Mg₂SiO₄ (I4₁/amd), Ga_Si defect, 1-in-4 replacement | DFT-PBE | net magnetic moment of the simulation cell (spin only): 1 μB | max. atomic spin moment m_s: 0.166 μB
wurtzite AlN, (10-10) face, 13.5 Å thick film | PBE+D3(BJ) | IP: 5.64 eV; vs experimental value: AlN (P63mc): ionisation energy = 9.5 eV (air-exposed epitaxial film, unchanged after sputter and anneal, synchrotron ARUPS)
BaFe₂S₄ (I4/m) | r²SCAN+rVV10 (remark: doubtful: it includes the strain energy of another functional's geometry) | ΔH_f: -0.94 eV atom⁻¹
Si₃CGe₂ (Cm) | DFT-PBEsol | electronic DOS in a window of about ±0.4 eV centered on the Fermi energy: 0.095 states/eV per atom
SnCaZn₂Hf₄O₁₂ (Immm) | HSE06@PBE | calculated band gap: 4.75 eV
TaW₂N₃ (P-6m2), Va_N⁰ defect (next to 6 W), cell size N_atoms = 24 | WC | electronic DOS in a window of about ±0.4 eV centered on the Fermi energy: 0.294 states/eV per atom
LaPt3Si (Pmm2), Ge substituting for Si, 1 in 6 | PET-MAD-S 1.6 (machine-learned potential) | energy of substitution: 0.80 eV
Sb₂Te₃ (Pnma) | HSE06@PBE | calculated band gap: 0.60 eV; vs experimental value: Sb2Te3 (phase not stated): band gap = 0.3 eV (approximate value, p-type)
CoNi₂Si₆ (Immm), (100) face, 3.8 Å thick film | r²SCAN+rVV10 | electron work function: 4.71 eV
Hf₂TiS₃Se₃ (P3m1), I_Se defect (site 1 of 3), 1-in-12 replacement | PET-OMat-S+D3(BJ) (machine-learned potential) | energy of substitution: -0.27 eV
hcp Li (P63/mmc), neutral H interstitial, 48-atom cell | DFT (LDA) | electronic DOS in a window of about ±0.4 eV centered on the Fermi energy: 0.441 states/eV per atom
ZnInAlS₄ (R3m), In_Zn⁰ defect, vs. pure elements, 28 atoms/cell | PBE+D3 (remark: doubtful: it includes the strain energy of another functional's geometry) | E_form: 0.97 eV
Ni (Fm-3m), (110) face, 6.2 Å thick film | DFT-PBEsol | net magnetization: 0.72 μB/atom
Cs₅Sr₂Sb₃ (I4/mmm), (100) face, 11.7 Å thick film | SevenNet-l3i5 (machine-learned potential) | surface formation energy: 0.09 J/m²
wurtzite ZnSe (P63mc), (10-10) surface, 6.9 Å film | HSEsol | calculated band gap: 2.88 eV; vs experimental value: bulk ZnSe (wurtzite, P63mc): band gap = 2.8 eV (300 K, direct)
WMoS3Se (P3m1), neutral W vacancy (site 1 of 2), 36-atom cell | PBE+D3(BJ) (remark: doubtful) | net magnetic moment of the simulation cell (spin only): 0.189 μB | max. atomic spin moment m_s: 0.019 μB